Relaxed structures from a DFT study of the reaction Zr-O-H* + GaMe3 → Zr-O-GaMe2* + CH4 (next cycle's ligand exchange; following O-H* + ZrCl4 → O-ZrCl3* + HCl and then O-ZrCl3* + H2O → O-ZrCl2(OH)* + HCl and then O-ZrCl2(OH)* + H2O → O-ZrCl(OH)2* + HCl and then O-ZrCl(OH)2* + H2O → O-Zr(OH)3* + HCl; the grafted Zr is bonded to one O and one OH of the surface) on α-cristobalite SiO2(101) with 4.9 single silanols per nm²

They can include metastable forms, forms that only their symmetry keeps from distorting, and reference structures, such as a clean host or a free molecule. Many lattices were held, and may come from another functional. Learned potentials proposed many of the starting structures, and made any amorphous part.

A slab (3 C, 1 Ga, 27 H, 67 O, 32 Si and 1 Zr atoms), relaxed in r2SCAN+rVV10 with the first 40 atoms held:
131
Lattice="12.8567 0 0 -2.0524 12.6918 0 0 0 27.5" pbc="T T F"
H 7.08 2.814 6
H 3.353 5.987 6
H -0.375 9.16 6
H 8.755 12.333 6
H 1.73 0.184 6.474
H 10.859 3.357 6.474
H 7.132 6.53 6.474
H 3.405 9.703 6.474
O 5.86 1.102 7.332
O 2.133 4.275 7.332
O 11.262 7.448 7.332
O 7.535 10.621 7.332
Si 6.589 2.542 7.355
Si 2.862 5.715 7.355
Si -0.866 8.888 7.355
Si 8.264 12.061 7.355
Si 2.254 0.294 7.843
O 9.266 0.518 7.774
Si 11.383 3.467 7.843
O 5.539 3.691 7.774
Si 7.656 6.64 7.843
O 1.812 6.864 7.774
Si 3.929 9.813 7.843
O 10.942 10.037 7.774
O 0 2.816 7.898
O 9.129 5.989 7.898
O 5.402 9.162 7.898
O 1.675 12.335 7.898
Si 5.232 0.017 8.345
O 2.383 1.84 8.29
Si 1.505 3.19 8.345
O 11.512 5.013 8.29
Si 10.634 6.363 8.345
O 7.785 8.186 8.29
Si 6.907 9.536 8.345
O 4.058 11.358 8.29
O 7.806 2.577 8.414
O 4.078 5.75 8.414
O 0.351 8.923 8.414
O 9.48 12.096 8.414
Si 9.103 1.72 8.846
Si 1.648 8.063 8.849
Si 10.779 11.239 8.849
O 10.409 2.671 8.869
Si 5.379 4.894 8.853
O 6.682 5.85 8.865
O 2.952 9.02 8.868
O -0.773 12.192 8.867
O 5.262 0.666 9.828
O 1.551 3.808 9.835
O 10.645 7.001 9.83
O 6.953 10.158 9.834
O 8.878 1.13 10.335
O 1.438 7.463 10.334
O 10.568 10.661 10.34
O 5.2 4.326 10.353
O 1.783 11.663 11.199
Si 4.597 0.4 11.271
O 0.083 2.169 11.263
Si 0.907 3.564 11.292
O 9.272 5.317 11.289
Si 10.029 6.749 11.3
O 5.522 8.468 11.258
Si 6.323 9.87 11.284
O -0.1 4.781 11.622
O 5.289 11.075 11.627
O 3.601 1.591 11.677
O 9.002 7.94 11.676
Si 9.438 1.321 11.841
Si 5.713 4.517 11.879
Si 1.96 7.651 11.853
Si 11.098 10.861 11.856
O 10.893 0.654 11.992
O 3.433 7.021 12.042
O -0.289 10.21 12.016
O 7.183 3.878 12.08
O 9.565 2.873 12.244
O 2.099 9.223 12.216
O -1.616 12.423 12.245
Si 12.417 1.085 12.347
O 5.832 6.076 12.292
Si 1.247 10.594 12.297
O 5.78 0.372 12.393
O 2.062 3.558 12.422
Si 8.723 4.251 12.384
O 11.218 6.775 12.394
Si 4.958 7.43 12.38
O 7.468 9.908 12.422
Si 5.079 12.253 12.694
O 8.398 0.539 12.827
Si 3.399 2.738 12.823
O 4.68 3.731 12.835
Si -0.336 5.899 12.773
Si 8.82 9.088 12.813
O 10.072 10.104 12.843
O 0.946 6.888 12.85
O 12.547 1.773 13.811
O 5.181 8.089 13.841
O 1.502 11.252 13.751
O 8.861 4.856 13.882
H 9.755 5.032 14.205
O -0.674 5.172 14.187
O 4.762 11.535 14.173
O 3.159 2.112 14.285
H -0.323 4.281 14.314
O 8.697 8.481 14.306
H 4.494 8.535 14.378
H 5.269 10.731 14.368
H 0.011 1.197 14.524
H 7.974 7.866 14.469
H -0.15 9.021 14.453
H 3.893 1.683 14.763
H -0.77 12.327 14.857
Zr 2.681 11.382 15.286
H 10.431 11.839 15.284
H 11.433 8.27 15.396
C -0.467 8.799 15.475
O 5.144 0.6 15.633
O 3.667 9.632 15.558
H 5.937 1.134 15.728
C -1.429 12.053 15.687
H 0.252 8.102 15.918
H 3.315 9.009 16.204
H 0.553 0.197 16.391
Ga -0.724 10.416 16.57
O 1.383 11.092 16.787
H 1.363 11.479 17.668
C -0.976 10.26 18.525
H 10.834 10.044 18.763
H -0.372 9.454 18.951
H -0.724 11.191 19.045

A slab (3 C, 1 Ga, 27 H, 67 O, 32 Si and 1 Zr atoms), relaxed in r2SCAN+rVV10 with the first 40 atoms held:
131
Lattice="12.8567 0 0 -2.0524 12.6918 0 0 0 27.5" pbc="T T F"
H 7.08 2.814 6
H 3.353 5.987 6
H -0.375 9.16 6
H 8.755 12.333 6
H 1.73 0.184 6.474
H 10.859 3.357 6.474
H 7.132 6.53 6.474
H 3.405 9.703 6.474
O 5.86 1.102 7.332
O 2.133 4.275 7.332
O 11.262 7.448 7.332
O 7.535 10.621 7.332
Si 6.589 2.542 7.355
Si 2.862 5.715 7.355
Si -0.866 8.888 7.355
Si 8.264 12.061 7.355
Si 2.254 0.294 7.843
O 9.266 0.518 7.774
Si 11.383 3.467 7.843
O 5.539 3.691 7.774
Si 7.656 6.64 7.843
O 1.812 6.864 7.774
Si 3.929 9.813 7.843
O 10.942 10.037 7.774
O 0 2.816 7.898
O 9.129 5.989 7.898
O 5.402 9.162 7.898
O 1.675 12.335 7.898
Si 5.232 0.017 8.345
O 2.383 1.84 8.29
Si 1.505 3.19 8.345
O 11.512 5.013 8.29
Si 10.634 6.363 8.345
O 7.785 8.186 8.29
Si 6.907 9.536 8.345
O 4.058 11.358 8.29
O 7.806 2.577 8.414
O 4.078 5.75 8.414
O 0.351 8.923 8.414
O 9.48 12.096 8.414
Si 9.103 1.721 8.842
O 10.409 2.671 8.868
Si 5.378 4.892 8.854
O 6.681 5.849 8.865
Si 1.65 8.062 8.851
O 2.952 9.021 8.868
Si 10.779 11.241 8.851
O -0.771 12.191 8.868
O 5.254 0.647 9.834
O 1.569 3.821 9.828
O 10.645 7.006 9.828
O 6.943 10.156 9.834
O 8.876 1.13 10.327
O 5.199 4.312 10.348
O 1.45 7.455 10.335
O 10.564 10.69 10.355
O 0.131 2.141 11.219
Si 4.612 0.399 11.292
Si 0.927 3.553 11.281
O 9.251 5.336 11.283
Si 10.028 6.756 11.298
O 5.51 8.491 11.291
Si 6.314 9.89 11.29
O 1.803 11.66 11.27
O -0.107 4.748 11.611
O 5.298 11.107 11.634
O 3.61 1.592 11.679
O 9.019 7.959 11.681
Si 9.451 1.339 11.822
Si 5.716 4.506 11.873
Si 1.97 7.636 11.857
Si -1.757 10.872 11.871
O 10.91 0.67 11.957
O -0.293 10.213 12.022
O 7.186 3.863 12.071
O 3.444 7.017 12.06
O 9.59 2.894 12.209
O 2.09 9.205 12.229
Si 12.425 1.103 12.323
O 5.847 6.069 12.261
Si 1.246 10.579 12.345
O -1.62 12.426 12.308
O 5.805 0.403 12.402
O 2.07 3.555 12.421
Si 8.722 4.254 12.372
O 11.224 6.759 12.387
Si 4.974 7.42 12.398
O 7.475 9.932 12.413
Si 5.103 12.284 12.711
O 8.427 0.569 12.823
Si 3.406 2.732 12.831
O 4.683 3.731 12.84
Si -0.335 5.869 12.758
O 0.946 6.86 12.84
Si 8.814 9.102 12.815
O 10.08 10.106 12.863
O 12.509 1.867 13.759
O 1.44 11.164 13.832
O 8.861 4.844 13.875
O 5.234 8.007 13.88
H 9.753 5.034 14.194
O -0.668 5.144 14.175
O 4.819 11.605 14.196
O 3.148 2.098 14.285
H -0.373 4.227 14.262
O 8.657 8.496 14.307
H -0.457 8.588 14.29
H 4.624 8.572 14.406
H 5.354 10.839 14.447
H 0.026 1.374 14.5
H 7.864 7.973 14.473
H 3.855 1.63 14.78
H 1.401 0.212 15.102
C -0.688 8.719 15.35
H 10.592 12.113 15.27
Zr 2.695 11.316 15.383
H 11.111 8.484 15.484
O 3.874 9.649 15.592
O 5.035 0.592 15.68
H 5.84 1.115 15.692
C -1.278 12.251 15.72
Ga -0.32 10.557 15.84
H -0.077 8.023 15.927
H 3.592 9.003 16.249
O 1.342 10.853 16.624
H 0.673 0.006 16.711
H 10.805 9.991 17.928
H -0.365 10.286 18.491
C -1.377 10.006 18.787
H -1.356 9.011 19.232
H 11.11 10.73 19.512

A slab (3 C, 1 Ga, 27 H, 67 O, 32 Si and 1 Zr atoms), relaxed in r2SCAN+rVV10 with the first 40 atoms held:
131
Lattice="12.8567 0 0 -2.0524 12.6918 0 0 0 27.5" pbc="T T F"
H 7.08 2.814 6
H 3.353 5.987 6
H -0.375 9.16 6
H 8.755 12.333 6
H 1.73 0.184 6.474
H 10.859 3.357 6.474
H 7.132 6.53 6.474
H 3.405 9.703 6.474
O 5.86 1.102 7.332
O 2.133 4.275 7.332
O 11.262 7.448 7.332
O 7.535 10.621 7.332
Si 6.589 2.542 7.355
Si 2.862 5.715 7.355
Si -0.866 8.888 7.355
Si 8.264 12.061 7.355
Si 2.254 0.294 7.843
O 9.266 0.518 7.774
Si 11.383 3.467 7.843
O 5.539 3.691 7.774
Si 7.656 6.64 7.843
O 1.812 6.864 7.774
Si 3.929 9.813 7.843
O 10.942 10.037 7.774
O 0 2.816 7.898
O 9.129 5.989 7.898
O 5.402 9.162 7.898
O 1.675 12.335 7.898
Si 5.232 0.017 8.345
O 2.383 1.84 8.29
Si 1.505 3.19 8.345
O 11.512 5.013 8.29
Si 10.634 6.363 8.345
O 7.785 8.186 8.29
Si 6.907 9.536 8.345
O 4.058 11.358 8.29
O 7.806 2.577 8.414
O 4.078 5.75 8.414
O 0.351 8.923 8.414
O 9.48 12.096 8.414
Si 1.649 8.063 8.849
Si 9.109 1.721 8.851
O 10.408 2.679 8.865
Si 5.378 4.891 8.853
O 6.678 5.851 8.865
O 2.953 9.019 8.867
Si 10.782 11.237 8.857
O -0.774 12.194 8.865
O 5.222 0.666 9.823
O 1.522 3.855 9.81
O 10.679 7.013 9.816
O 6.89 10.174 9.835
O 1.446 7.45 10.329
O 8.948 1.149 10.357
O 5.199 4.307 10.35
O 10.593 10.659 10.354
O 0.112 2.173 11.241
O 9.169 5.383 11.21
Si 9.983 6.784 11.244
Si 4.558 0.456 11.279
Si 0.859 3.611 11.254
O 5.442 8.558 11.312
Si 6.259 9.956 11.303
O 1.742 11.723 11.293
O 8.98 8.01 11.544
O 3.557 1.67 11.632
O -0.188 4.8 11.579
O 5.271 11.179 11.692
Si 9.449 1.406 11.878
Si 5.675 4.53 11.884
Si 1.923 7.675 11.859
Si 11.091 10.863 11.887
O 7.15 3.924 12.144
O 3.391 7.043 12.105
O -0.298 10.238 12.115
O 10.906 0.788 12.163
O 9.557 2.978 12.222
O 5.802 6.106 12.227
O 2.074 9.243 12.188
O -1.645 12.43 12.252
O 5.766 0.507 12.364
Si 12.468 1.134 12.391
O 2.026 3.684 12.365
Si 8.693 4.335 12.357
O 11.124 6.785 12.392
Si 4.922 7.448 12.377
O 7.443 9.963 12.406
Si 1.251 10.623 12.391
Si -0.408 5.918 12.735
Si 8.766 9.088 12.736
Si 5.041 12.384 12.745
O 8.38 0.657 12.841
Si 3.321 2.804 12.782
O 4.63 3.767 12.849
O 0.865 6.913 12.82
O 10.035 10.085 12.841
O -0.127 1.81 13.847
O 8.931 5.021 13.818
O 5.079 8.05 13.892
O 1.572 11.187 13.855
O 8.432 8.305 14.123
H 0.793 1.793 14.162
O 2.923 2.165 14.204
H 9.841 4.973 14.153
O -0.764 5.196 14.151
H 8.774 7.408 14.226
H 5.981 8.09 14.242
H -0.333 4.355 14.348
O 4.703 11.809 14.254
H 3.613 1.658 14.719
H 5.412 11.324 14.723
H 3.968 9.118 14.968
H 6.858 10.167 14.99
H 5.611 1.347 15.261
O 4.819 0.827 15.422
Zr 2.612 11.502 15.498
O 3.65 9.721 15.665
C 6.752 10.573 16.003
H 6.95 11.651 15.963
H 7.589 10.131 16.552
O 1.235 11.323 16.811
Ga 5.098 10.088 17.04
H 3.96 12.632 17.316
H 0.635 11.514 17.528
H 5.465 7.605 17.556
C 4.232 11.718 17.863
C 5.133 8.467 18.14
H 4.139 8.245 18.535
H 3.401 11.469 18.527
H 5.054 12.065 18.502
H 5.818 8.576 18.986

A slab (3 C, 1 Ga, 27 H, 67 O, 32 Si and 1 Zr atoms), relaxed in r2SCAN+rVV10 with the first 40 atoms held:
131
Lattice="12.8567 0 0 -2.0524 12.6918 0 0 0 27.5" pbc="T T F"
H 7.08 2.814 6
H 3.353 5.987 6
H -0.375 9.16 6
H 8.755 12.333 6
H 1.73 0.184 6.474
H 10.859 3.357 6.474
H 7.132 6.53 6.474
H 3.405 9.703 6.474
O 5.86 1.102 7.332
O 2.133 4.275 7.332
O 11.262 7.448 7.332
O 7.535 10.621 7.332
Si 6.589 2.542 7.355
Si 2.862 5.715 7.355
Si -0.866 8.888 7.355
Si 8.264 12.061 7.355
Si 2.254 0.294 7.843
O 9.266 0.518 7.774
Si 11.383 3.467 7.843
O 5.539 3.691 7.774
Si 7.656 6.64 7.843
O 1.812 6.864 7.774
Si 3.929 9.813 7.843
O 10.942 10.037 7.774
O 0 2.816 7.898
O 9.129 5.989 7.898
O 5.402 9.162 7.898
O 1.675 12.335 7.898
Si 5.232 0.017 8.345
O 2.383 1.84 8.29
Si 1.505 3.19 8.345
O 11.512 5.013 8.29
Si 10.634 6.363 8.345
O 7.785 8.186 8.29
Si 6.907 9.536 8.345
O 4.058 11.358 8.29
O 7.806 2.577 8.414
O 4.078 5.75 8.414
O 0.351 8.923 8.414
O 9.48 12.096 8.414
Si 1.649 8.063 8.85
Si 9.109 1.721 8.853
O 10.408 2.678 8.866
Si 5.378 4.892 8.854
O 6.679 5.85 8.865
O 2.953 9.019 8.867
Si 10.781 11.237 8.855
O -0.774 12.194 8.865
O 5.225 0.661 9.826
O 1.517 3.855 9.809
O 10.679 7.011 9.817
O 6.903 10.169 9.837
O 1.445 7.456 10.332
O 8.944 1.151 10.36
O 5.196 4.313 10.352
O 10.587 10.659 10.351
O 0.096 2.18 11.24
O 9.165 5.382 11.212
Si 9.977 6.784 11.242
Si 4.553 0.452 11.28
Si 0.851 3.615 11.253
O 5.435 8.554 11.296
Si 6.257 9.949 11.297
O 1.722 11.725 11.283
O 8.974 8.014 11.531
O 3.562 1.674 11.63
O -0.193 4.808 11.576
O 5.269 11.177 11.667
Si 9.434 1.403 11.886
Si 5.665 4.536 11.887
Si 1.913 7.684 11.864
Si 11.078 10.868 11.884
O 7.14 3.932 12.148
O 3.381 7.054 12.116
O -0.314 10.239 12.118
O 10.895 0.791 12.173
O 9.537 2.974 12.234
O 5.791 6.113 12.234
O 2.06 9.252 12.195
O -1.656 12.436 12.246
O 5.751 0.48 12.376
Si 12.457 1.14 12.391
O 2.018 3.684 12.362
Si 8.683 4.338 12.361
O 11.114 6.789 12.393
Si 4.915 7.457 12.373
O 7.421 9.948 12.422
Si 1.233 10.632 12.388
Si -0.416 5.922 12.733
Si 8.759 9.083 12.732
Si 5.032 12.362 12.739
O 8.367 0.64 12.844
Si 3.316 2.806 12.78
O 0.855 6.921 12.823
O 10.015 10.097 12.835
O 4.616 3.778 12.851
O -0.131 1.814 13.848
O 8.925 5.029 13.82
O 1.547 11.214 13.847
O 5.074 8.078 13.881
O -0.77 5.196 14.148
O 8.453 8.289 14.116
H 0.791 1.797 14.159
O 2.909 2.164 14.197
H 9.835 4.979 14.152
H 8.779 7.383 14.198
H 5.975 8.145 14.232
O 4.703 11.728 14.232
H -0.342 4.353 14.34
H 5.375 11.156 14.636
H 3.585 1.636 14.713
H 3.924 9.054 14.947
H 6.773 10.163 15.446
O 4.716 0.795 15.474
Zr 2.585 11.468 15.506
O 3.516 9.622 15.627
H 5.367 1.412 15.814
H 6.842 8.642 16.315
C 6.573 9.696 16.421
H 4.886 12.623 16.812
O 1.242 11.157 16.851
H 7.306 10.135 17.106
Ga 4.761 9.916 17.189
H 0.804 10.459 17.337
C 4.394 11.912 17.484
H 3.419 12.312 17.79
H 4.163 7.704 18.334
H 4.978 11.96 18.413
C 4.078 8.757 18.613
H 3.025 8.969 18.818
H 4.633 8.901 19.545

A slab (3 C, 1 Ga, 27 H, 67 O, 32 Si and 1 Zr atoms), relaxed in r2SCAN+rVV10 with the first 40 atoms held:
131
Lattice="12.8567 0 0 -2.0524 12.6918 0 0 0 27.5" pbc="T T F"
H 7.08 2.814 6
H 3.353 5.987 6
H -0.375 9.16 6
H 8.755 12.333 6
H 1.73 0.184 6.474
H 10.859 3.357 6.474
H 7.132 6.53 6.474
H 3.405 9.703 6.474
O 5.86 1.102 7.332
O 2.133 4.275 7.332
O 11.262 7.448 7.332
O 7.535 10.621 7.332
Si 6.589 2.542 7.355
Si 2.862 5.715 7.355
Si -0.866 8.888 7.355
Si 8.264 12.061 7.355
Si 2.254 0.294 7.843
O 9.266 0.518 7.774
Si 11.383 3.467 7.843
O 5.539 3.691 7.774
Si 7.656 6.64 7.843
O 1.812 6.864 7.774
Si 3.929 9.813 7.843
O 10.942 10.037 7.774
O 0 2.816 7.898
O 9.129 5.989 7.898
O 5.402 9.162 7.898
O 1.675 12.335 7.898
Si 5.232 0.017 8.345
O 2.383 1.84 8.29
Si 1.505 3.19 8.345
O 11.512 5.013 8.29
Si 10.634 6.363 8.345
O 7.785 8.186 8.29
Si 6.907 9.536 8.345
O 4.058 11.358 8.29
O 7.806 2.577 8.414
O 4.078 5.75 8.414
O 0.351 8.923 8.414
O 9.48 12.096 8.414
Si 9.108 1.72 8.85
Si 1.649 8.063 8.849
Si 10.779 11.238 8.849
O 10.408 2.675 8.865
Si 5.377 4.893 8.853
O 6.68 5.848 8.865
O 2.952 9.02 8.868
O -0.773 12.191 8.866
O 5.256 0.662 9.828
O 1.54 3.834 9.823
O 10.642 7.007 9.825
O 6.927 10.159 9.835
O 8.936 1.129 10.348
O 5.182 4.314 10.348
O 1.439 7.46 10.331
O 10.56 10.661 10.338
O 0.109 2.148 11.224
O 1.782 11.661 11.213
Si 4.587 0.4 11.27
Si 0.883 3.571 11.269
O 9.22 5.355 11.275
Si 10.005 6.772 11.288
O 5.491 8.495 11.287
Si 6.301 9.892 11.294
O -0.145 4.764 11.617
O 8.996 7.979 11.649
O 5.283 11.111 11.645
O 3.58 1.594 11.657
Si 9.454 1.364 11.866
Si 5.691 4.512 11.874
Si 1.953 7.645 11.853
Si 11.096 10.857 11.853
O 3.424 7.017 12.049
O -0.295 10.2 11.999
O 10.913 0.731 12.121
O 7.16 3.872 12.072
O 9.56 2.926 12.231
O 2.089 9.217 12.219
O -1.601 12.421 12.229
O 5.819 6.072 12.267
Si 1.236 10.587 12.305
O 5.768 0.404 12.394
Si 12.467 1.1 12.361
O 2.042 3.58 12.397
Si 8.69 4.285 12.375
O 11.192 6.777 12.384
Si 4.949 7.428 12.394
O 7.456 9.932 12.42
Si 5.074 12.298 12.704
O 8.39 0.587 12.826
Si 3.369 2.745 12.792
O 4.656 3.724 12.836
Si -0.365 5.896 12.76
O 0.926 6.871 12.831
Si 8.805 9.105 12.807
O 10.058 10.122 12.841
O -0.166 1.773 13.829
O 1.483 11.242 13.761
O 8.81 4.895 13.871
O 5.193 8.026 13.872
H 0.737 1.729 14.179
O 3.036 2.104 14.24
H 9.695 5.103 14.2
O -0.707 5.191 14.185
O 4.755 11.617 14.197
H -0.378 4.296 14.327
O 8.67 8.47 14.285
H 7.911 7.9 14.449
H 4.552 8.561 14.39
H 5.295 10.851 14.446
H 0.117 8.724 14.571
H 3.725 1.62 14.739
H -1.097 9.854 15.2
Zr 2.671 11.348 15.295
H -1.294 8.122 15.426
C -0.553 8.929 15.411
O 3.728 9.644 15.517
O 4.944 0.598 15.653
H 5.634 1.199 15.945
H 3.412 9.006 16.174
H 2.339 7.358 16.425
O 1.496 10.896 16.855
Ga 0.406 8.993 17.13
C 1.939 7.748 17.37
H 1.12 11.474 17.525
H 1.589 6.871 17.926
H 2.755 8.172 17.967
H -1.124 10.51 18.573
C -0.502 9.629 18.767
H -1.167 8.857 19.165
H 0.21 9.875 19.561

A slab (3 C, 1 Ga, 27 H, 67 O, 32 Si and 1 Zr atoms), relaxed in r2SCAN+rVV10 with the first 40 atoms held:
131
Lattice="12.8567 0 0 -2.0524 12.6918 0 0 0 27.5" pbc="T T F"
H 7.08 2.814 6
H 3.353 5.987 6
H -0.375 9.16 6
H 8.755 12.333 6
H 1.73 0.184 6.474
H 10.859 3.357 6.474
H 7.132 6.53 6.474
H 3.405 9.703 6.474
O 5.86 1.102 7.332
O 2.133 4.275 7.332
O 11.262 7.448 7.332
O 7.535 10.621 7.332
Si 6.589 2.542 7.355
Si 2.862 5.715 7.355
Si -0.866 8.888 7.355
Si 8.264 12.061 7.355
Si 2.254 0.294 7.843
O 9.266 0.518 7.774
Si 11.383 3.467 7.843
O 5.539 3.691 7.774
Si 7.656 6.64 7.843
O 1.812 6.864 7.774
Si 3.929 9.813 7.843
O 10.942 10.037 7.774
O 0 2.816 7.898
O 9.129 5.989 7.898
O 5.402 9.162 7.898
O 1.675 12.335 7.898
Si 5.232 0.017 8.345
O 2.383 1.84 8.29
Si 1.505 3.19 8.345
O 11.512 5.013 8.29
Si 10.634 6.363 8.345
O 7.785 8.186 8.29
Si 6.907 9.536 8.345
O 4.058 11.358 8.29
O 7.806 2.577 8.414
O 4.078 5.75 8.414
O 0.351 8.923 8.414
O 9.48 12.096 8.414
Si 1.648 8.063 8.847
Si 9.108 1.721 8.853
O 10.409 2.677 8.867
Si 5.376 4.891 8.854
O 6.68 5.847 8.866
O 2.952 9.019 8.868
Si 10.784 11.239 8.851
O -0.773 12.197 8.865
O 5.24 0.669 9.824
O 1.529 3.862 9.805
O 10.664 7.004 9.823
O 6.907 10.15 9.846
O 5.179 4.305 10.346
O 1.422 7.46 10.327
O 10.611 10.661 10.348
O 8.946 1.143 10.358
O 0.099 2.19 11.223
Si 0.864 3.619 11.246
Si 4.578 0.437 11.275
O 9.189 5.382 11.264
Si 9.995 6.787 11.271
O 5.448 8.535 11.331
Si 6.288 9.915 11.318
O 1.768 11.699 11.256
O 3.57 1.638 11.646
O -0.171 4.811 11.582
O 8.999 8.018 11.58
O 5.297 11.149 11.688
Si 1.937 7.658 11.846
Si 9.452 1.394 11.879
Si 5.675 4.517 11.875
Si -1.74 10.888 11.872
O 3.398 7.005 12.041
O 7.144 3.885 12.092
O -0.277 10.25 12.114
O 10.914 0.775 12.155
O 9.554 2.961 12.231
O 5.809 6.084 12.238
O 2.097 9.226 12.2
O -1.607 12.46 12.221
O 5.771 0.456 12.379
Si 12.472 1.144 12.37
O 2.034 3.668 12.353
Si 8.674 4.312 12.372
O 11.157 6.795 12.395
Si 4.92 7.423 12.396
O 7.458 9.924 12.434
Si 1.278 10.611 12.361
Si -0.386 5.921 12.745
Si 5.061 12.348 12.736
O 8.393 0.627 12.849
Si 3.328 2.791 12.774
O 4.635 3.748 12.849
O 0.892 6.914 12.835
Si 8.825 9.108 12.773
O 10.058 10.148 12.838
O -0.125 1.817 13.832
O 1.616 11.211 13.819
O 8.809 4.943 13.862
O 5.141 7.936 13.91
H 0.801 1.82 14.129
O 2.904 2.163 14.198
H 9.705 5.113 14.182
O -0.712 5.192 14.163
O 8.761 8.39 14.219
O 4.734 11.725 14.246
H -0.378 4.295 14.287
H 8.128 7.673 14.331
H 4.56 8.582 14.355
H 3.566 1.629 14.71
H 5.472 11.247 14.669
H 6.709 9.794 15.018
O 4.702 0.776 15.52
Zr 2.657 11.466 15.454
O 3.68 9.582 15.579
H 5.286 1.418 15.93
H 7.098 11.29 15.91
H 3.12 8.902 15.978
C 6.758 10.252 16.012
H 7.564 9.714 16.518
O 1.352 10.941 16.757
H 6.866 0.075 16.908
Ga 5.079 10.076 17.038
H 0.512 10.819 17.193
C 4.412 11.948 17.512
H 3.387 12.184 17.825
H 4.901 7.696 17.978
C 4.705 8.696 18.376
H 4.972 11.998 18.456
H 3.665 8.737 18.711
H 5.34 8.827 19.257

A slab (18 H, 67 O, 32 Si and 1 Zr atoms), relaxed in r2SCAN+rVV10 with the first 40 atoms held:
118
Lattice="12.8567 0 0 -2.0524 12.6918 0 0 0 27.5" pbc="T T F"
H 7.08 2.814 6
H 3.353 5.987 6
H -0.375 9.16 6
H 8.755 12.333 6
H 1.73 0.184 6.474
H 10.859 3.357 6.474
H 7.132 6.53 6.474
H 3.405 9.703 6.474
O 5.86 1.102 7.332
O 2.133 4.275 7.332
O 11.262 7.448 7.332
O 7.535 10.621 7.332
Si 6.589 2.542 7.355
Si 2.862 5.715 7.355
Si -0.866 8.888 7.355
Si 8.264 12.061 7.355
Si 2.254 0.294 7.843
O 9.266 0.518 7.774
Si 11.383 3.467 7.843
O 5.539 3.691 7.774
Si 7.656 6.64 7.843
O 1.812 6.864 7.774
Si 3.929 9.813 7.843
O 10.942 10.037 7.774
O 0 2.816 7.898
O 9.129 5.989 7.898
O 5.402 9.162 7.898
O 1.675 12.335 7.898
Si 5.232 0.017 8.345
O 2.383 1.84 8.29
Si 1.505 3.19 8.345
O 11.512 5.013 8.29
Si 10.634 6.363 8.345
O 7.785 8.186 8.29
Si 6.907 9.536 8.345
O 4.058 11.358 8.29
O 7.806 2.577 8.414
O 4.078 5.75 8.414
O 0.351 8.923 8.414
O 9.48 12.096 8.414
Si 9.109 1.721 8.85
Si 1.649 8.063 8.849
Si 10.78 11.238 8.849
O 10.408 2.677 8.866
Si 5.377 4.893 8.854
O 6.68 5.849 8.865
O 2.952 9.021 8.868
O -0.773 12.193 8.866
O 5.245 0.659 9.829
O 1.544 3.84 9.819
O 10.642 7.013 9.823
O 6.924 10.158 9.836
O 8.945 1.132 10.349
O 1.44 7.457 10.331
O 10.573 10.659 10.341
O 5.189 4.314 10.35
O 0.11 2.167 11.231
Si 4.585 0.422 11.28
Si 0.885 3.59 11.265
O 9.205 5.373 11.271
Si 9.997 6.786 11.284
O 5.472 8.522 11.307
Si 6.294 9.911 11.296
O 1.772 11.688 11.268
O -0.143 4.787 11.6
O 8.993 7.999 11.642
O 5.288 11.14 11.641
O 3.586 1.626 11.655
Si 9.463 1.38 11.865
Si 5.692 4.524 11.877
Si 1.951 7.656 11.854
Si -1.754 10.864 11.857
O -0.293 10.202 12.034
O 10.921 0.75 12.135
O 7.159 3.883 12.091
O 3.417 7.019 12.062
O 9.566 2.945 12.216
O 2.098 9.226 12.205
O -1.597 12.431 12.221
O 5.821 6.088 12.254
Si 1.24 10.591 12.345
O 5.782 0.444 12.385
Si 12.478 1.113 12.367
O 2.041 3.611 12.394
Si 8.692 4.299 12.374
O 11.181 6.788 12.385
Si 4.943 7.436 12.402
O 7.453 9.953 12.419
Si -0.37 5.911 12.749
Si 5.079 12.328 12.703
O 8.4 0.613 12.83
Si 3.364 2.77 12.795
O 4.653 3.748 12.846
O 0.91 6.901 12.836
Si 8.801 9.123 12.802
O 10.06 10.132 12.845
O -0.138 1.775 13.837
O 1.477 11.183 13.823
O 8.831 4.907 13.87
O 5.192 8.004 13.891
H 0.771 1.741 14.171
O 3.023 2.126 14.237
H 9.72 5.113 14.187
O -0.709 5.195 14.17
O 4.765 11.659 14.196
H -0.368 4.304 14.31
O 8.659 8.486 14.279
H 7.89 7.928 14.437
H 4.591 8.598 14.393
H 5.296 10.892 14.457
H 3.72 1.63 14.725
Zr 2.688 11.385 15.349
O 4.978 0.674 15.512
H 5.753 1.241 15.53
O 3.838 9.702 15.535
H 3.597 9.097 16.245
O 1.62 11.041 16.912
H 1.108 11.309 17.673
